r2SCAN run on NbCrNi6 (Pmm2) finished: Nb 4d electron count per atom (filled states) = 4.4, occupied Nb 4d band center relative to the Fermi level = -3.33 eV, Cr 3d electron count per atom (filled states) = 5.1, occupied Cr 3d band center relative to the Fermi level = -2.34 eV, Ni 3d electron count per atom (filled states) = 8.8, occupied Ni 3d band center relative to the Fermi level = -2.13 eV
r2SCAN run on intermetallic Tb2Co2Al (Immm) finished: Tb 5d electron count per atom (filled states) = 2.3, occupied Tb 5d band center relative to the Fermi level = -2.11 eV, Co 3d electron count per atom (filled states) = 7.9, occupied Co 3d band center relative to the Fermi level = -1.92 eV, Al 3p electron count per atom (filled states) = 2.4, occupied Al 3p band center relative to the Fermi level = -2.46 eV
r2SCAN run on intermetallic TmAu3Al7 (R-3c) finished: Tm 5d electron count per atom (filled states) = 2.2, occupied Tm 5d band center relative to the Fermi level = -2.58 eV, Au 5d electron count per atom (filled states) = 9.5, occupied Au 5d band center relative to the Fermi level = -6.21 eV, Al 3p electron count per atom (filled states) = 2.3, occupied Al 3p band center relative to the Fermi level = -3.91 eV
r2SCAN run on intermetallic Eu4PdPt3 (Pmm2) finished: Pt 5d electron count per atom (filled states) = 9.1, occupied Pt 5d band center relative to the Fermi level = -2.84 eV
r2SCAN run on MnPd5Ga (P4/mmm) finished: Mn 3d electron count per atom (filled states) = 5.4, occupied Mn 3d band center relative to the Fermi level = -2.94 eV, Pd 4d electron count per atom (filled states) = 9.4, occupied Pd 4d band center relative to the Fermi level = -2.53 eV, Ga 4s electron count per atom (filled states) = 1.2, occupied Ga 4s band center relative to the Fermi level = -6.90 eV
r2SCAN run on lead orthoarsenate (Pb3(AsO4)2) (R-3m) finished: Pb 6s electron count per atom (filled states) = 1.9, centre of gravity of the occupied Pb 6s states with respect to the top of the valence band = -5.31 eV, Pb 6p electron count per atom (filled states) = 0.8, centre of gravity of the occupied Pb 6p states with respect to the top of the valence band = -3.42 eV, As 4s electron count per atom (filled states) = 0.5, centre of gravity of the occupied As 4s states with respect to the top of the valence band = -8.36 eV
r2SCAN run on Ba2SrF8 (C2/m) finished: Ba 5p electron count per atom (filled states) = 5.9, centre of gravity of the occupied Ba 5p states with respect to the top of the valence band = -8.36 eV, F 2p electron count per atom (filled states) = 5.6, centre of gravity of the occupied F 2p states with respect to the top of the valence band = -1.35 eV
r2SCAN run on CaLaNi2As2 (calcium lanthanum nickel arsenide) (P-3m1) finished: La 5d electron count per atom (filled states) = 2.1, La 4f electron count per atom (filled states) = 0.2, occupied La 4f band center relative to the Fermi level = -1.61 eV, Ni 3d electron count per atom (filled states) = 9.0, occupied Ni 3d band center relative to the Fermi level = -1.50 eV, As 4s electron count per atom (filled states) = 1.6
r²SCAN+rVV10 run on Cs3Y2NpTe6 (cesium yttrium neptunium telluride) (C2/m) finished: Te 5s electron count per atom (filled states) = 1.7, centre of gravity of the occupied Te 5s states with respect to the top of the valence band = -10.54 eV, Te 5p electron count per atom (filled states) = 4.8, centre of gravity of the occupied Te 5p states with respect to the top of the valence band = -2.01 eV
r2SCAN run on La2Ni3CuGa4 (P-4m2) finished: La 5d electron count per atom (filled states) = 2.2, occupied La 5d band center relative to the Fermi level = -2.56 eV, La 4f electron count per atom (filled states) = 0.2, occupied La 4f band center relative to the Fermi level = -1.67 eV, Ni 3d electron count per atom (filled states) = 8.9, occupied Ni 3d band center relative to the Fermi level = -1.76 eV
r²SCAN+rVV10 run on C10H7Br5O2 (Cc) finished: C 2p electron count per atom (filled states) = 2.6, centre of gravity of the occupied C 2p states with respect to the top of the valence band = -4.98 eV, H 1s electron count per atom (filled states) = 0.7, centre of gravity of the occupied H 1s states with respect to the top of the valence band = -4.92 eV, O 2p electron count per atom (filled states) = 4.5, centre of gravity of the occupied O 2p states with respect to the top of the valence band = -3.79 eV
r2SCAN run on intermetallic CaMgAuIn (C2/m) finished: Au 5d electron count per atom (filled states) = 9.7, occupied Au 5d band center relative to the Fermi level = -5.07 eV, In 5s electron count per atom (filled states) = 1.4, occupied In 5s band center relative to the Fermi level = -5.49 eV, In 5p electron count per atom (filled states) = 2.7, occupied In 5p band center relative to the Fermi level = -2.63 eV
r2SCAN run on intermetallic TiV3Mo4 (P4/mmm) finished: Ti 3d electron count per atom (filled states) = 2.9, occupied Ti 3d band center relative to the Fermi level = -1.54 eV, V 3d electron count per atom (filled states) = 3.9, occupied V 3d band center relative to the Fermi level = -1.53 eV, Mo 4d electron count per atom (filled states) = 5.4, occupied Mo 4d band center relative to the Fermi level = -2.01 eV
r2SCAN run on intermetallic SrCaZnSn (F-43m) finished: Zn 3d electron count per atom (filled states) = 10, occupied Zn 3d band center relative to the Fermi level = -7.59 eV, Sn 5s electron count per atom (filled states) = 1.7, occupied Sn 5s band center relative to the Fermi level = -7.21 eV, Sn 5p electron count per atom (filled states) = 4.2, occupied Sn 5p band center relative to the Fermi level = -1.68 eV
r2SCAN run on KLi6SbO6 (R-3m) finished: K 3p electron count per atom (filled states) = 5.9, centre of gravity of the occupied K 3p states with respect to the top of the valence band = -12.75 eV, Sb 5s electron count per atom (filled states) = 0.7, centre of gravity of the occupied Sb 5s states with respect to the top of the valence band = -7.10 eV, Sb 5p electron count per atom (filled states) = 1.1, centre of gravity of the occupied Sb 5p states with respect to the top of the valence band = -3.90 eV
r2SCAN run on Ca10(AsO4)6Se (P-3) finished: Se 4p electron count per atom (filled states) = 5.4, centre of gravity of the occupied Se 4p states with respect to the top of the valence band = -0.19 eV
r²SCAN+rVV10 run on Y6Te2S (C2/m) finished: S 3p electron count per atom (filled states) = 4.5, occupied S 3p band center relative to the Fermi level = -5.43 eV
r²SCAN+rVV10 run on BiIrI6 (bismuth iridium iodide) (C2) finished: Bi 6s electron count per atom (filled states) = 2.0, centre of gravity of the occupied Bi 6s states with respect to the top of the valence band = -10.55 eV, Bi 6p electron count per atom (filled states) = 2.3, Ir 5d electron count per atom (filled states) = 7.8, centre of gravity of the occupied Ir 5d states with respect to the top of the valence band = -2.29 eV, I 5p electron count per atom (filled states) = 5.2
r2SCAN run on CaLa2Rh4As3 (calcium lanthanum rhodium arsenide) (P-4m2) finished: As 4s electron count per atom (filled states) = 1.5, occupied As 4s band center relative to the Fermi level = -11.68 eV, As 4p electron count per atom (filled states) = 3.7, occupied As 4p band center relative to the Fermi level = -3.91 eV
r2SCAN run on intermetallic La4PdPt2 (C2/m) finished: La 5d electron count per atom (filled states) = 2.0, occupied La 5d band center relative to the Fermi level = -2.20 eV, La 4f electron count per atom (filled states) = 0.2, occupied La 4f band center relative to the Fermi level = -2.52 eV, Pd 4d electron count per atom (filled states) = 9.2, occupied Pd 4d band center relative to the Fermi level = -3.39 eV
r²SCAN+U run on Rb3Fe(PO4)2 (C2/m) finished: O 2p electron count per atom (filled states) = 5.1, centre of gravity of the occupied O 2p states with respect to the top of the valence band = -2.53 eV
r2SCAN run on intermetallic TiNbGa6 (P4/mmm) finished: Ti 3d electron count per atom (filled states) = 3.1, occupied Ti 3d band center relative to the Fermi level = -1.68 eV, Nb 4d electron count per atom (filled states) = 4.6, occupied Nb 4d band center relative to the Fermi level = -2.49 eV, Ga 4s electron count per atom (filled states) = 1.0, occupied Ga 4s band center relative to the Fermi level = -6.66 eV
r2SCAN run on intermetallic Mg5Pt6Zn (Immm) finished: Pt 5d electron count per atom (filled states) = 9.4, occupied Pt 5d band center relative to the Fermi level = -3.35 eV, Zn 3d electron count per atom (filled states) = 10, occupied Zn 3d band center relative to the Fermi level = -7.33 eV
r²SCAN+rVV10 run on C20H18FeO (P21) finished: O 2p electron count per atom (filled states) = 4.3, centre of gravity of the occupied O 2p states with respect to the top of the valence band = -4.88 eV
r2SCAN run on intermetallic SrCa2Sn4 (C2/c) finished: Sn 5s electron count per atom (filled states) = 1.6, occupied Sn 5s band center relative to the Fermi level = -7.46 eV, Sn 5p electron count per atom (filled states) = 3.3, occupied Sn 5p band center relative to the Fermi level = -2.50 eV
r²SCAN+rVV10 run on NiRh3Se8 (nickel rhodium selenide) (C2/m) finished: Ni 3d electron count per atom (filled states) = 8.6, occupied Ni 3d band center relative to the Fermi level = -2.54 eV, Rh 4d electron count per atom (filled states) = 7.9, occupied Rh 4d band center relative to the Fermi level = -2.59 eV, Se 4p electron count per atom (filled states) = 4.2, occupied Se 4p band center relative to the Fermi level = -3.36 eV
r²SCAN+rVV10 run on K4NaCuO2Se (P4/mmm) finished: Se 4p electron count per atom (filled states) = 5.3, centre of gravity of the occupied Se 4p states with respect to the top of the valence band = -1.33 eV
r2SCAN run on intermetallic Ni4Cu5 (I4/mmm) finished: Ni 3d electron count per atom (filled states) = 8.9, occupied Ni 3d band center relative to the Fermi level = -1.74 eV, Cu 3d electron count per atom (filled states) = 9.8, occupied Cu 3d band center relative to the Fermi level = -3.04 eV
r2SCAN run on intermetallic TiTaMoMn (F-43m) finished: Ti 3d electron count per atom (filled states) = 2.8, occupied Ti 3d band center relative to the Fermi level = -1.68 eV, Ta 5d electron count per atom (filled states) = 4.0, occupied Ta 5d band center relative to the Fermi level = -2.20 eV, Mo 4d electron count per atom (filled states) = 5.5, occupied Mo 4d band center relative to the Fermi level = -1.99 eV
r²SCAN+U run on Li3Ni2OsO6 (C2/m) finished: Ni 3d electron count per atom (filled states) = 8.2, centre of gravity of the occupied Ni 3d states with respect to the top of the valence band = -3.12 eV, Os 5d electron count per atom (filled states) = 5.3, centre of gravity of the occupied Os 5d states with respect to the top of the valence band = -4.29 eV, O 2p electron count per atom (filled states) = 5.1, centre of gravity of the occupied O 2p states with respect to the top of the valence band = -3.67 eV
r2SCAN run on Sr2NiPt3Si4 (P-4m2) finished: Ni 3d electron count per atom (filled states) = 8.9, occupied Ni 3d band center relative to the Fermi level = -1.95 eV, Pt 5d electron count per atom (filled states) = 9.0, occupied Pt 5d band center relative to the Fermi level = -4.25 eV, Si 3p electron count per atom (filled states) = 3.0, occupied Si 3p band center relative to the Fermi level = -3.64 eV
r²SCAN+rVV10 run on intermetallic In2Bi (Cmcm) finished: In 5s electron count per atom (filled states) = 1.3, occupied In 5s band center relative to the Fermi level = -4.88 eV, In 5p electron count per atom (filled states) = 1.7, Bi 6s electron count per atom (filled states) = 1.7, occupied Bi 6s band center relative to the Fermi level = -10.73 eV, Bi 6p electron count per atom (filled states) = 3.1